Simulation summary

r2SCAN meta-GGA gives a (100)-oriented surface of Hf<sub>2</sub>PdCu<sub>2</sub> (P4/mbm) (6.8 Å film) a mean distance to the nearest neighbour of 2.565 Å, a distance between the film's outermost nuclei of 5.351 Å and a shortest distance between two atoms of 2.474 Å. r2SCAN meta-GGA gives the (101) surface of RuRh4Al5 (P4/mmm) (8.7 Å film) a mean distance to the nearest neighbour of 2.472 Å, a distance between the film's outermost nuclei of 7.950 Å and a shortest distance between two atoms of 2.419 Å. GGA-PBEsol predicts that a (10-10)-oriented surface of Mg<sub>3</sub>La<sub>3</sub>IrPd<sub>2</sub> (P-62m) (6.5 Å film) has a mean distance to the nearest neighbour of 2.811 Å, a distance between the film's outermost nuclei of 4.985 Å and a shortest distance between two atoms of 2.679 Å. r2SCAN meta-GGA gives a (110)-oriented surface of Y<sub>4</sub>AuAl<sub>3</sub> (P4/mmm) (5.0 Å film) a mean distance to the nearest neighbour of 3.008 Å, a distance between the film's outermost nuclei of 3.330 Å and a shortest distance between two atoms of 2.882 Å. HSE06 hybrid DFT gives a (11-20)-oriented surface of Ba<sub>2</sub>Zn<sub>2</sub>O<sub>2</sub>SeTe (P3m1) (6.3 Å film) a mean distance to the nearest neighbour of 2.164 Å, a distance between the film's outermost nuclei of 4.702 Å and a shortest distance between two atoms of 1.832 Å. r2SCAN meta-GGA predicts that the (110) surface of RuRhAlSi (F-43m) (4.2 Å film) has a mean distance to the nearest neighbour of 2.454 Å, a distance between the film's outermost nuclei of 2.225 Å and a shortest distance between two atoms of 2.421 Å. r2SCAN meta-GGA predicts that a (10-10)-oriented surface of MgAu<sub>4</sub>CuAl<sub>2</sub> (R-3m) (3.9 Å film) has a mean distance to the nearest neighbour of 2.574 Å, a distance between the film's outermost nuclei of 3.138 Å and a shortest distance between two atoms of 2.475 Å. GGA-PBEsol gives a (10-10)-oriented surface of Eu<sub>2</sub>PBr (R-3m) (7.3 Å film) a mean distance to the nearest neighbour of 2.848 Å, a distance between the film's outermost nuclei of 7.692 Å and a shortest distance between two atoms of 2.685 Å. r2SCAN meta-GGA predicts that a (110)-oriented surface of Hf<sub>3</sub>MoRu<sub>2</sub> (P4/mmm) (9.1 Å film) has a mean distance to the nearest neighbour of 2.735 Å, a distance between the film's outermost nuclei of 6.922 Å and a shortest distance between two atoms of 2.664 Å. r2SCAN meta-GGA predicts that a (11-20)-oriented surface of ScAu<sub>2</sub>AgGa<sub>2</sub> (P-3m1) (6.7 Å film) has a mean distance to the nearest neighbour of 2.695 Å, a distance between the film's outermost nuclei of 4.838 Å and a shortest distance between two atoms of 2.582 Å. r2SCAN meta-GGA predicts that a (11-20)-oriented surface of TiPo (P6<sub>3</sub>/mmc) (5.6 Å film) has a mean distance to the nearest neighbour of 2.758 Å, a distance between the film's outermost nuclei of 4.306 Å and a shortest distance between two atoms of 2.688 Å. r2SCAN meta-GGA gives a (11-20)-oriented surface of IrB<sub>3</sub> (P-6m2) (7.3 Å film) a mean distance to the nearest neighbour of 1.795 Å, a distance between the film's outermost nuclei of 5.927 Å and a shortest distance between two atoms of 1.578 Å. GGA-PBEsol gives a (100) film of MgPtIn (about 14 Å thick, with Ga for the outermost In) a mean distance to the nearest neighbour of 2.681 Å, a height between the outermost atoms of 12.09 Å and a distance from a replaced site to the nearest atom of the rest of the film of 2.508 Å. GGA-PBEsol gives a (001)-oriented surface of HoB<sub>12</sub> (Fm-3m) (3.7 Å film) a mean distance to the nearest neighbour of 1.737 Å, a distance between the film's outermost nuclei of 2.451 Å and a shortest distance between two atoms of 1.651 Å. r2SCAN meta-GGA predicts that a (001)-oriented surface of Ba<sub>4</sub>AgGe (C2/c) (12.3 Å film) has a mean distance to the nearest neighbour of 3.264 Å, a distance between the film's outermost nuclei of 10.75 Å and a shortest distance between two atoms of 3.091 Å. r2SCAN meta-GGA predicts that a (010)-oriented surface of Y<sub>2</sub>Ni<sub>2</sub>Ga (Immm) (5.3 Å film) has a mean distance to the nearest neighbour of 2.502 Å, a distance between the film's outermost nuclei of 4.740 Å and a shortest distance between two atoms of 2.199 Å. GGA-PBEsol predicts that a (010) film of K2NaGaAs2 (about 7 Å thick, with Rb for the outermost K) has a mean distance to the nearest neighbour of 2.870 Å, a height between the outermost atoms of 5.348 Å and a distance from a replaced site to the nearest atom of the rest of the film of 3.318 Å. GGA-PBEsol predicts that a (001)-oriented surface of WCr<sub>2</sub> (I4/mmm) (8.8 Å film) has a mean distance to the nearest neighbour of 2.527 Å, a distance between the film's outermost nuclei of 7.354 Å and a shortest distance between two atoms of 2.492 Å. GGA-PBEsol predicts that a (100)-oriented surface of MoNi<sub>8</sub> (I4/mmm) (14.9 Å film) has a mean distance to the nearest neighbour of 2.437 Å, a distance between the film's outermost nuclei of 13.50 Å and a shortest distance between two atoms of 2.353 Å. r2SCAN meta-GGA predicts that the (10-10) surface of Y2Zn6Ge3 (P-62m) (19.4 Å film) has a mean distance to the nearest neighbour of 2.584 Å, a distance between the film's outermost nuclei of 18.19 Å and a shortest distance between two atoms of 2.460 Å. r2SCAN meta-GGA predicts that a (0001)-oriented surface of Nb<sub>4</sub>Rh (R-3m) (13.8 Å film) has a mean distance to the nearest neighbour of 2.671 Å, a distance between the film's outermost nuclei of 12.59 Å and a shortest distance between two atoms of 2.524 Å. r2SCAN meta-GGA gives a (100)-oriented surface of PdGeBi (C2/m) (4.4 Å film) a mean distance to the nearest neighbour of 2.573 Å, a distance between the film's outermost nuclei of 2.330 Å and a shortest distance between two atoms of 2.462 Å. r2SCAN meta-GGA gives the (11-20) surface of YCuSi (P-6m2) (8.1 Å film) a mean distance to the nearest neighbour of 2.503 Å, a distance between the film's outermost nuclei of 5.976 Å and a shortest distance between two atoms of 2.275 Å. r2SCAN meta-GGA gives the (101) surface of RhPt4Al5 (P4/m) (8.5 Å film) a mean distance to the nearest neighbour of 2.485 Å, a distance between the film's outermost nuclei of 7.590 Å and a shortest distance between two atoms of 2.433 Å.